First-principles data

Task: estimate the PBEsol result for Li5 Mg1 in P-6m2.
Answer: density of states within about 0.2 eV of the Fermi level 0.476 states/eV per atom

Q: What does PBEsol give for the (11-20) Cu1 O2 Ti1 surface in R-3m (film 4.4 angstroms in thickness)?
A: The density of states within about 0.2 eV of the Fermi level is 0.351 states/eV per atom.

Q: What does PBEsol give for the (11-20) Hf1 N2 W1 surface in P-6m2 (film 8.8 angstroms in thickness)?
A: The density of states within about 0.2 eV of the Fermi level is 0.458 states/eV per atom.

Task: estimate the PBEsol result for the (10-10) Ba1 S3 Ta1 surface in P63/mmc (film 12.0 angstroms in thickness) (remark: doubtful).
Answer: density of states within about 0.2 eV of the Fermi level 0.264 states/eV per atom

Q: What does r2SCAN+rVV10 give for the (0 1 0) Ge2 Ni1 Pt1 surface in P21/m (film 3.6 angstroms in thickness)?
A: The density of states within about 0.2 eV of the Fermi level is 0.446 states/eV per atom.

Q: What does PBE give for the (11-20) Hf1 N2 Ta1 surface in P-6m2 (film 9.1 angstroms in thickness)?
A: The density of states within about 0.2 eV of the Fermi level is 0.477 states/eV per atom.

Task: estimate the PBE+D3 result for the (11-20) 1H-CaAlSi surface in P-6m2 (film 10.5 angstroms in thickness).
Answer: density of states within about 0.2 eV of the Fermi level 0.444 states/eV per atom

Task: estimate the LDA (VWN) result for a 2D form of lanthanum diiodide in I4/mmm (3-layer).
Answer: density of states within about 0.2 eV of the Fermi level 0.413 states/eV per atom

Task: estimate the rev-vdW-DF2 result for a sheet of Zn3SiSe in P3m1 (3 layers).
Answer: density of states within about 0.2 eV of the Fermi level 0.210 states/eV per atom

Q: What does WC give for a (111) film of CoSi2 (about 9 Å thick)?
A: The density of states within about 0.2 eV of the Fermi level is 0.655 states/eV per atom.

Q: What does PBEsol give for the (1 1 0) CuAu-type NaBi surface (film 4.9 angstroms in thickness)?
A: The density of states within about 0.2 eV of the Fermi level is 0.339 states/eV per atom.

Q: What does PBE+D3(BJ) give for a sheet of CdSnS3 in R3m (1 layer)?
A: The density of states within about 0.2 eV of the Fermi level is 0.343 states/eV per atom.

Q: What does BLYP give for the (0 1 0) Co1 Fe5 surface in Cmmm (film 17.9 angstroms in thickness)?
A: The density of states within about 0.2 eV of the Fermi level is 0.730 states/eV per atom, the spin polarisation near the Fermi level is -0.52 % and the largest spin moment on one atom is 2.638 μB.

Q: What does PBE+D3(BJ) give for the (10-10) surface of LiC6 in P6/mmm (7.5 Å film)?
A: The density of states within about 0.2 eV of the Fermi level is 0.307 states/eV per atom.

Q: What does WC give for the (1 1 0) C1 N1 Zr2 surface in P4/mmm (film 9.3 angstroms in thickness)?
A: The density of states within about 0.2 eV of the Fermi level is 0.207 states/eV per atom.

Q: What does r2SCAN give for cubic zirconium monocarbide?
A: The density of states within about 0.2 eV of the Fermi level is 0.134 states/eV per atom.

Task: estimate the rev-vdW-DF2 result for the (010) surface of TaIrSi in Pnma (7.6 Å film).
Answer: density of states within about 0.2 eV of the Fermi level 0.691 states/eV per atom

Task: estimate the PBE result for the (0 1 0) Ge1 Si5 W3 surface in Fmm2 (film 6.9 angstroms in thickness).
Answer: density of states within about 0.2 eV of the Fermi level 0.704 states/eV per atom

Q: What does r2SCAN give for a 2D form of Li1 S4 Ta2 in P-3m1 (2-layer)?
A: The density of states within about 0.2 eV of the Fermi level is 0.351 states/eV per atom.

Task: estimate the r2SCAN+D3(BJ) result for the (001) surface of In3GaBi4 in I-42m (9.8 Å film) (remark: doubtful).
Answer: density of states within about 0.2 eV of the Fermi level 0.151 states/eV per atom

Q: What does PBEsol give for the (1 0 0) D022 vanadium trialuminide surface (film 3.8 angstroms in thickness)?
A: The density of states within about 0.2 eV of the Fermi level is 0.810 states/eV per atom, the spin polarisation near the Fermi level is -5.47 % and the largest spin moment on one atom is 1.380 μB.

Q: What does r2SCAN+SOC give for the (111) surface of NaTh3 in Pm-3m (11.4 Å film) (remark: doubtful)?
A: The density of states within about 0.2 eV of the Fermi level is 1.275 states/eV per atom.

Task: estimate the PBE result for the (11-20) surface of RuIr in P-6m2 (8.2 Å film).
Answer: density of states within about 0.2 eV of the Fermi level 1.570 states/eV per atom

Task: estimate the LDA result for the (1 0 0) dizirconium silicide surface in I4/mcm (film 9.8 angstroms in thickness).
Answer: density of states within about 0.2 eV of the Fermi level 0.790 states/eV per atom